a free-standing (-101) film of 8 cation layers cut from monoclinic (P21/c) Hf0.5Zr0.5O2, Hf and Zr in alternate planes, with 1 HF taken up on each face per 35 Å² cell
functional: r2SCAN+rVV10
remark: not checked against measurements; sensitive to the arrangement of H; the k-mesh can miss a band edge
electron affinity measured from the bulk EC to the mean of the two surface vacuum levels: 3.35 eV

free-standing ZrO2 slab (parent phase: monoclinic P21/c, orientation: (011), cation layers: 8), in-plane lattice constants optimized, areas taken before relaxation, unpassivated
functional: r2SCAN+rVV10
remark: not checked against measurements; the k-mesh can miss a band edge
electron affinity measured from the bulk EC to the mean of the two surface vacuum levels: 2.31 eV

unsupported (011) nanosheet comprising 8 cationic layers of orthorhombic Pca21-HfO2, polarized along c, with Cl⁻ and H⁺ adsorbed on the positive and negative surfaces respectively, each at a coverage of 1 per 37 Å²
functional: one-shot HSE06 on r2SCAN+rVV10 orbitals and geometries
remark: not checked against measurements; sensitive to the arrangement of H; the k-mesh can miss a band edge
bulk-based EA of the positively polarized surface: 3.38 eV
bulk-referenced electron affinity (negative polarization face): 0.66 eV